First-principles data

Cu2ZnSnTeSe3 in Cm | r2SCAN meta-GGA | density: 5.74 g/cm³ | energy above competing phases: 28 meV/atom | cohesive energy: 3.21 eV/atom
BaW31 in Fm-3m | r2SCAN meta-GGA | density: 18.73 g/cm³ | energy above competing phases: 238 meV/atom | cohesive energy: 7.54 eV/atom | states at Fermi level: 0.39 per eV per atom
Nd4ZnTe3 in Cmmm | r2SCAN+rVV10 | density: 6.91 g/cm³ | energy above competing phases: 20 meV/atom | states at Fermi level: 0.38 per eV per atom
Cu3Ag4 in I4/mmm | r2SCAN meta-GGA | density: 9.95 g/cm³ | energy above competing phases: 53 meV/atom | states at Fermi level: 0.28 per eV per atom
Dy5AsS5 in C2/m | r2SCAN meta-GGA | density: 6.74 g/cm³ | energy above competing phases: 2 meV/atom | states at Fermi level: 0.25 per eV per atom
Ca8La8CdCo7Nb8O48 in P1 | r2SCAN+U | density: 5.74 g/cm³ | energy above competing phases: 4 meV/atom
Sc35IrSb18P18 in P3m1 | r2SCAN meta-GGA | density: 4.78 g/cm³ | energy above competing phases: 50 meV/atom | cohesive energy: 4.88 eV/atom | states at Fermi level: 0.25 per eV per atom
SeF6 in R-3 | optB86b-vdW | density: 3.29 g/cm³ | energy above competing phases: -374 meV/atom
chalcopyrite lithium selenoindate in I-42d | r2SCAN+rVV10 | density: 4.48 g/cm³ | energy above competing phases: -57 meV/atom | cohesive energy: 3.44 eV/atom; vs lab value: LiInSe2 (orthorhombic, Pna21): density 4.47 g/cm³
Sr3Zr4V(AsO4)8 in C2 | r2SCANh | density: 4.34 g/cm³ | energy above competing phases: 67 meV/atom
Ta3V6C6F in P-31m, no spin | r2SCAN meta-GGA | density: 9.07 g/cm³ | cohesive energy: 6.79 eV/atom | states at Fermi level: 0.574 per eV per atom
Hg5In2S8 in I-4m2 | r2SCAN meta-GGA | density: 6.36 g/cm³ | energy above competing phases: 40 meV/atom | cohesive energy: 2.44 eV/atom
VPt2Be in P4/mmm | r2SCAN meta-GGA | density: 14.53 g/cm³ | energy above competing phases: 4 meV/atom | cohesive energy: 5.70 eV/atom | states at Fermi level: 0.31 per eV per atom
AuZn7Ge8As12P4 in P1 | r2SCAN meta-GGA | density: 5.34 g/cm³ | energy above competing phases: 30 meV/atom | cohesive energy: 3.10 eV/atom | states at Fermi level: 0.16 per eV per atom
Pb2Sb2Te5 in P-3m1 | r2SCAN+rVV10 | density: 7.16 g/cm³ | energy above competing phases: 10 meV/atom | cohesive energy: 2.98 eV/atom
Cu6TiMoSe8 in P-42m | r2SCANh | density: 5.46 g/cm³ | energy above competing phases: -20 meV/atom